Calculated properties

1. zirconium titanium lead nitride Zr3TiPb2N2 (space group P3m1): DFT (r2SCAN) volumetric mass density 9.18 g/cm^3, energy relative to competing phases 76 meV atom⁻¹, cohesive energy of the solid 5.70 eV atom⁻¹, total DOS at the Fermi energy 0.47 per eV per atom
2. LiLuCl4 (space group P2/c): DFT (r2SCAN) volumetric mass density 3.72 g/cm^3, energy relative to competing phases 12 meV atom⁻¹, cohesive energy of the solid 4.24 eV atom⁻¹
3. TaNbTc2 intermetallic (space group Fm-3m): DFT (r2SCAN) volumetric mass density 12.20 g/cm^3, energy relative to competing phases 1 meV atom⁻¹, cohesive energy of the solid 7.23 eV atom⁻¹, total DOS at the Fermi energy 0.28 per eV per atom
4. Li16Tl15CuZn16S32 (space group P1), without spin polarization: r²SCANh volumetric mass density 5.28 g/cm^3
5. Sr2Zn3(PO4)2(TeO3)2 (space group P21/c): r²SCAN+rVV10 volumetric mass density 4.92 g/cm^3, energy relative to competing phases -11 meV atom⁻¹, cohesive energy of the solid 4.88 eV atom⁻¹
6. Cu64Be intermetallic (space group Fm-3m), without spin polarization: DFT (r2SCAN) volumetric mass density 9.08 g/cm^3, cohesive energy of the solid 3.86 eV atom⁻¹, total DOS at the Fermi energy 0.269 per eV per atom
7. hafnium vanadium oxide HfV2O6 (space group Pbcn): r²SCAN+U volumetric mass density 6.88 g/cm^3, energy relative to competing phases 19 meV atom⁻¹
8. Sc2Ge2O7 (space group Fd-3m): DFT (r2SCAN) volumetric mass density 5.20 g/cm^3, energy relative to competing phases -8 meV atom⁻¹, cohesive energy of the solid 6.02 eV atom⁻¹